Calculations on Zn_i at the Frank partial (vacancy type) in Si [Fd-3m, #227] (Burgers vector 1/3⟨111⟩, line along ⟨110⟩, fault plane (111), core structure: 5/7 ring, with every atom fourfold, one defect per 15.4 Å of line) with r²SCAN (remark: this method missed its lab check) yield a defect–dislocation interaction energy, attraction counted as positive, Fermi energy 0.15 eV above the valence band edge of 1.19 eV and a defect–dislocation interaction energy, attraction counted as positive, Fermi energy 0.54 eV above the valence band edge of 1.44 eV.
Calculations on interstitial hydrogen at the 90° Shockley partial with an silicon core in SiC [F-43m, #216] (Burgers vector 1/6⟨112⟩, line along ⟨110⟩, glide plane (111), core structure: glide set, with the double-period reconstruction, one defect per 12.3 Å of line) with HSE06 on r2SCAN geometries (remark: the same calculation in r2SCAN missed its lab check in Si) yield a defect–dislocation interaction energy, attraction counted as positive, Fermi energy 0.64 eV above the valence band edge of 1.37 eV and a defect–dislocation interaction energy, attraction counted as positive, Fermi energy 2.23 eV above the valence band edge of 0.75 eV.